formula & space group & system & theory & remark & result \\
\hline
wurtzite aluminium nitride & P63mc, #186 & interstitial hydrogen atom adjacent to an interstitial hydrogen atom (H_i–H_i), charge 0, C3v symmetry, local vibrational mode: the 2nd highest of 3, a rattling of H2 mixed with its rotation, which is far from harmonic, 2-fold degenerate & RPBE at r2SCAN's lattice & - & vibrational frequency in the harmonic approximation 1299 cm^-1 \\
wurtzite gallium mononitride & P63mc, #186 & mercury substituting for gallium (Hg_Ga), defect charge -1, conc. 1E20 cm-3, w/o free-carrier scattering, directional avg. & PBEsol (partly with r2SCAN force constants) + T-matrix and Boltzmann transport & the same calculation in r2SCAN missed its lab check on dopants that give free carriers; the defect's scattering is probably a little low; from a small supercell, whose images affect the defect strongly & suppression of the phonon thermal conductivity at 300 K 61 %; Δ(1/κ) at 300 K 6.8 m K/kW \\
AA-stacked bilayer 1T-ZrSe2 & - & site letters run upward through the stack, cations lowercase and anions uppercase & DFT-LDA & not checked against measurements; rough, as the gap is nearly or fully closed & d_int (distance between the layers' facing atomic planes) 2.800 Å; rigid-layer shear (C) mode frequency 20.5 cm^-1; interlayer breathing frequency ω_LB in the rigid-layer model 39.1 cm^-1 \\
RuCp2 adsorbed on fluorinated bixbyite In2O3(111), with 3.4 bridging F per nm² & - & coverage 0.56 per nm², intact & HSE06-D3//r2SCAN+rVV10 & not checked against measurements & adsorption energy (negative if bound) -1.27 eV \\
zinc-blende SiGe & F-43m & Cu on Si's site, an ordered alloy, charge -2, spin 1/2, about Cs symmetry, nucleus: Si with 4 Ge at 2.41 Å, 2.41 Å from the atom with the most spin, mean of 2 alike & r2SCAN on HSE06 geometries & - & N↑ − N↓ in the atom's Voronoi cell 0.030 electrons \\
pair of neutral Ge and Sb atoms in vacuum & - & lowest state found, positive when the dipole vector (− to +) points toward Sb & scalar-relativistic r2SCAN & - & electric dipole moment at an internuclear distance of 0.3 Å -0.94 D; electric dipole moment at an internuclear distance of 0.35 Å -1.00 D; electric dipole moment at an internuclear distance of 0.4 Å -1.02 D; electric dipole moment at an internuclear distance of 0.45 Å -1.54 D; electric dipole moment at an internuclear distance of 0.5 Å -1.25 D; electric dipole moment at an internuclear distance of 0.6 Å -2.31 D \\
non-crystalline InGaZnO4 & - & Ga atom (bonded to 4 O; 3.69 Å from the defect) at interstitial H (charge -1; as H on metal; nearest metals Zn at 1.7 Å, Zn at 1.7 Å, Zn at 2.6 Å, Zn at 2.8 Å and Zn at 3.3 Å) & LAK on r2SCAN geometries & such values missed their lab check; a learned potential made the glass; usually not the lowest form at this charge; includes a lasting rearrangement of the glass & nuclear quadrupole coupling constant C_Q of ⁷¹Ga -18.5 MHz \\
vacancy-compensated Sr-doped Pca2₁ Hf0.5Zr0.5O2, Sr on 6.25% of cation sites and vacancies on 3.12% of O sites & - & biaxially strained (0%) (001) film, one Hf15Zr15Sr2O62 special quasi-random supercell, monodomain state, direction 1 the long axis and direction 3 the polar axis, with P measured from fluorite & r2SCAN+rVV10 & not checked against measurements & d33,f (clamped film, out-of-plane) -4.25 pm/V \\
Mn_2 cluster on the clean m-HfO2(-111) surface & - & most stable structure located, not reacted with the substrate & r2SCAN+rVV10 & this method missed its lab check; rests on an intact structure that is metastable against reacting with the surface & −E_form per atom of the adsorbed cluster, relative to isolated adatoms (positive = stable) 0.30 eV; energy cost of splitting off one atom as an isolated adatom 0.59 eV \\
F on O's site in amorphous In-Zn oxide (In:Zn = 1:3) & - & mean over sites, Fermi level at the conduction band minimum, against ½F2 and ½O2 & HSE06 (relaxed in HSE06) & a learned potential made the glass; not checked against measurements; some sites trap no further electrons & defect formation energy, q = +1 -1.08 eV \\
Al (aluminium) & Fm-3m, #225 & unsupported 0.46-nm-thick nanosheet with (111) faces, made, number of atomic layers: 2, T: 300 K, transport axis: [1-21] & RPBE on rescaled r2SCAN geometries & not checked against measurements & ballistic conductance per width G/W at -0.2 eV relative to the Fermi level 10.2 G₀/nm; ballistic conductance per width G/W at -0.1 eV relative to the Fermi level 10.4 G₀/nm; ballistic conductance per width G/W at +0.1 eV relative to the Fermi level 9.93 G₀/nm; ballistic conductance per width G/W at +0.2 eV relative to the Fermi level 9.29 G₀/nm \\
Al2O3 on In-terminated InAs(001) & - & mean line of the regular In atoms inside the InAs in a stack & r2SCAN ΔSCF on HSE06 geometries & one small model of the interface & In 3d XPS chemical shift relative to the free InCl3 molecule (solid referred to the valence band edge of InAs, molecule to the vacuum level) -9.28 eV \\
the gas-phase dissociation SiF2(NHtBu)⁺ → SiF(NHtBu) + F⁺ & - & - & ωB97M-V//ωB97X-D3(BJ) & not checked against measurements & dissociation energy D_0 14.88 eV \\
gaseous Pt(C2H4)(CO)3 & - & name: tricarbonyl(ethylene)platinum & ωB97X-D3(BJ) & - & Pt partial atomic charge (Hirshfeld) 0.18 e; ethylene ligand charge (Hirshfeld) -0.02 e; least positive net Hirshfeld charge on one coordinated CO -0.06 e; highest sum of the C and O Hirshfeld charges within one carbonyl ligand -0.05 e \\
aqueous cleavage of the Si-N bond of Si(OSi(OH)3)(OH)2-NHSiH3 (a cluster model of nitride with silica on it) by water & - & alternative associative route rather than the lowest found, in neat water with 3 additional explicit waters & r2SCAN-D4/SMD//B3LYP-D4 & this method missed its lab check; ωB97M-V's Si-N barriers are far below those from measured etch rates & Gibbs energy of activation at 25 °C taken as the largest increase from the reactants or any preceding minimum 76.8 kJ/mol \\
gas-phase oxidative addition RhCp(CO) + HCl → RhHCpCl(CO) & - & - & ωB97X-D3(BJ) & - & Hirshfeld charge of Rh in the first reactant 0.22 e; separation between the Cl and H atoms of the second reactant's reacting bond 1.28 Å; BO_Mayer(Cl–H) of the reacting bond in reactant 2 0.99; Hirshfeld charge on Cl in the second reactant -0.13 e \\
Ga2O3 & C2/m & β-gallia-type structure, axes b < c < a, β = 104°, in shear on (100) along [010], other stresses relaxed & r2SCAN meta-GGA & - & ρv² of the slowest elastic wave under 12.2% shear strain 34.6 GPa; ρv² of the slowest elastic wave under 14% shear strain 29.7 GPa \\
bond scission in a free Mo(C4H6)(CO)3 molecule to form Mo(C4H6)(CO)2 and CO & - & ligand: butadiene & ωB97M-V//ωB97X-D3(BJ) & not checked against measurements & dissociation energy at 0 K 1.73 eV \\
bare monoclinic ZrO2(-111) & - & surface Zr atom (bonded to 5 O, and to 2 F of the adsorbate; 0.8 Å below the adsorbate-free surface's top heavy atom) beside reacted ClF3 (split into ClF (on O and Zr) and 2 × F (on Zr)), coverage 0.75 per nm² & HSE06 ΔSCF on r2SCAN+rVV10 geometries & its lab check passed, but had no case like this; its calibration, in a metal, may not carry over; other products may be lower; less sure for a transition metal in a compound & Zr 3d5/2 core-level binding energy (CLBE, from the surface's pre-adsorption vacuum level, aligned to one measured peak) 187.01 eV \\
Co (cobalt metal) & P63/mmc, #194 & (0001) cleavage through a layer of substitutional Li on Co sites, lithium sheet concentration 4.78/nm², equivalent to 1 in every 4 primitive planar cells, neutral supercell, split at an interlayer distance of 1.98 Å & r2SCAN+rVV10 on rescaled PBEsol geometries & the same calculation in PBEsol missed its lab check & E_seg per Li atom (bulk → relaxed cleavage surface, negative values weaken cohesion) -1.01 eV; relative change in relaxed work of separation with respect to the pure crystal -15.0 % \\
adsorbate-free CoSi2(111) cut to expose an intact Si-Co-Si sandwich layer & - & surface Co atom (bonded to 7 Si, and to Sn of the adsorbate; 0.4 Å below the adsorbate-free surface's top heavy atom) beside reacted Sn(NMe2)4 (split into C6H18N3Sn (on Co and Si) and C2H6N (on Si)), areal coverage of 0.91 per square nanometer & r2SCAN+rVV10 & other products may be lower & minimum Co–Si bond length 2.30 Å; longest Co–Si bond 2.43 Å; Co–Sn bond length to the adsorbate 2.61 Å \\
vacancy-compensated Gd-doped Pca2₁ Hf0.5Zr0.5O2, Gd on 6.25% of cation sites and vacancies on 1.56% of O sites & - & (111) film, ε_xx = ε_yy = +2%, single SQS cell (Hf15Zr15Gd2O63), lowest unconstrained switching pathway found, 32 f.u. switched & DFT-LDA & not checked against measurements & ferroelectric switching barrier 15.4 meV per formula unit \\
isolated slab with 6 metal-atom layers built from bulk antipolar Pbca Hf0.5Zr0.5O2 in the (010) orientation & - & clean film at a biaxial strain of -1.5%, Hf planes alternating with Zr planes, indexed to a 10.0 × 5.2 × 5.1 Å bulk cell & r2SCAN+rVV10 & not checked against measurements & E_surf (mean of both faces, relative to the equally strained crystal) 2.17 J/m2; energy relative to the unstrained bulk monoclinic (P21/c) phase 597.9 meV per cation; energy of the corresponding bulk at the same strain with respect to unstrained monoclinic (P21/c) bulk 40.8 meV per cation; unsigned vacuum potential jump ΔV_vac between opposite faces 0.21 eV \\
Si(110) surface with each topmost Si atom bonded to one H atom & - & etch step (*Si)(*SiH)2SiF + HF(g) + H2O(g) → (*SiH)2SiF2 + *SiH + H2O(g) (HF breaking the Si-Si back bond, with H2O as the proton's relay), simulation box with 1.25 nm² in-plane area & rev-vdW-DF2//r2SCAN+rVV10 & not checked against measurements & E_coads (both molecules before reaction, negative when bound) -0.79 eV; net energy change from isolated reactants to isolated products -0.89 eV; final-state energy relative to the separated reactants (products still adsorbed) -1.11 eV; desorption energy of the gas-phase product 0.22 eV \\
gas-phase reaction Al(iPr-amd)Cl2 → Al(CH3)Cl2 + CH3CH(CH3)NC(CH3)NCHCH3 & - & iPr-amd: N,N'-diisopropylacetamidinate & ωB97M-V//PBE0-D3(BJ) & this method missed its lab check on main-group barriers; the saddle lies below the separated products; a bond opens before this saddle, over an unknown barrier & transition-state enthalpy relative to reactants at 298 K, one step 252.3 kJ/mol \\
gas-phase reaction Al(EtCp)(CH3)2 → AlH(CH3)2 + cyclo[C(CHCH3)CHCHCHCH] & - & - & rev-vdW-DF2//PBE0-D3(BJ) & the same calculation in ωB97M-V missed its lab check on main-group barriers; the saddle lies below the separated products; a bond opens before this saddle, over an unknown barrier & transition-state enthalpy relative to reactants at 298 K, one step 134.6 kJ/mol \\
gas-phase TaCl5 + Al(CH3)3 ligand-exchange product complex before dissociation into Ta(CH3)Cl4 and Al(CH3)2Cl & - & spin multiplicity 1 & PBE0-D3(BJ)//ωB97X-D3(BJ) & not checked against measurements & ΔH(298 K) relative to separated reactants -119.3 kJ/mol \\
amorphous In-Ga-Zn oxide (In:Ga:Zn = 3:1:2) & - & In atom (bonded to 5 O; 2.64 Å from the defect) at an O vacancy holding one H (charge +1; as H on metal; the missing O was bonded to 3 In; nearest metals In at 2.1 Å, In at 2.2 Å, In at 2.6 Å, Zn at 3.3 Å and Zn at 3.5 Å) & HSE06 on r2SCAN geometries & such values missed their lab check, which had only other elements; a learned potential made the glass & indium-115 quadrupolar coupling C_Q -204 MHz \\
bare copper(111) & - & inhibitor layer of thiophene (bound by thiophene → C4H3S* + ½ H2), grafting density 0.7 molecules/nm², 1.48 nm² simulation cell & r2SCAN+rVV10 & - & vdW surface coverage fraction 0.18; widest opening diameter 9.2 Å; ⟨z_top⟩ of the adsorbed molecules relative to the surface 4.1 Å \\
CCHCH2CHCCCH2CO/Ir(111) & - & - & rev-vdW-DF2 & this method missed its lab check & formation energy taking CH4(g), H2O(g) and H2(g) as reference states 7.12 eV \\
a-In–Ga–Zn–O with cation ratio In:Ga:Zn = 4:2:3 & - & O atom (bonded to 2 In and 2 Zn; 3.75 Å from the defect) at interstitial H (charge -1; as a hydroxyl; nearest metals Ga at 2.4 Å, Zn at 2.5 Å, Ga at 2.8 Å, Ga at 2.9 Å and In at 3.0 Å) & r2SCAN meta-GGA & not checked against measurements; a learned potential made the glass; it may ionize in a larger cell; metals trap two of the electrons, and in HSE06 such forms are almost never as stable as charge +1; includes a lasting rearrangement of the glass; without the cell's charged background, about 0.2 eV higher per unit of positive charge; with the core hole its sign may differ & O 1s binding energy shift in the initial-state approximation, relative to the O mean in the pristine film -0.29 eV; initial-state O 1s core-level shift (CLS) from the same atom's binding energy in the pristine structure 0.07 eV \\
gaseous Cd2(S2CNEt2)4 in the saturated vapor over solid Cd2(S2CNEt2)4 & - & molecular solid, P21/c, 2 f.u. per primitive cell & r2SCAN+rVV10//rev-vdW-DF2 & the same calculation in rev-vdW-DF2 missed its lab check on differences between like compounds; melting and decomposition are ignored & mole fraction at the temperature giving a vapor pressure of 1 Torr 0.00014 \\